1. tetragonal GaIn2Mg5 (space group I4/mcm), (101) surface: DFT (LDA) E_vac − EF 4.0 eV
2. cubic NbMgBa2O6 (space group Fm-3m), (211) surface: DFT-r2SCAN γ_surf 0.9 J m-2
3. tetragonal WCaBa2O6 (space group I4/m): r2SCAN+U mass density 6.65 g/cm^3, energy above the convex hull of competing phases -71 meV atom⁻¹
4. RaBa2SrCe3ThAs8 (space group C2/m), temperature: 600, bands: hse06, carriers: holes, doping: 19: derived from AMSET without the carriers' screening of phonons (r2SCAN's bands fitted to HSE06's, with spin-orbit coupling), and from the phonons' Boltzmann equation (r2SCAN+rVV10) p-type zT_max at 600 K with κ_lat extrapolated from 300 K 0.42
5. monoclinic CuAgSiTe3 (space group Cc): DFT-r2SCAN atomic volume 28 A^3/atom
6. half-Heusler PtYSb, temperature: 900, bands: hse06, carriers: holes, doping: 19: AMSET without the carriers' screening of phonons (r2SCAN's bands fitted to HSE06's, with spin-orbit coupling) AMSET hole drift mobility at T = 900 K 407 cm²/(V s), second-best-axis μp at 900 K computed with AMSET 407 cm²/(V s), fraction of hole scattering due to polar phonons in the pure crystal at 900 K 85 %, 1/τ_POP (holes, pure crystal, 900 K) 14.1 per ps, μp from AMSET at 900 K and 10¹⁹ holes/cm³ 281 cm²/(V s), hole conductivity σp from AMSET (10¹⁹ holes/cm³, 900 K) 464 S/cm
7. rhombohedral Zr4Ca3NaN8 (space group R-3m): DFT-PBEsol resistivity ρ at 300 K 69 μΩ·cm
8. monoclinic MgGe2B12 (space group C2/m): r2SCAN+rVV10 atomic volume 10 A^3/atom